Calculated properties

According to r²SCAN with HSE06 band edges, a Nb atom occupying a Hf lattice site (NbHf) in ferroelectric orthorhombic hafnium dioxide (remark: less sure for a partly filled d or f shell; an unsure finite-size correction; the carriers may be the host's own; a charge may not be stable; the host's gap may be too narrow; this method missed its lab check) has a (5-/4-) CTL above the VBM of 5.59 eV and a (5-/4-) CTL below the CBM of 0.49 eV.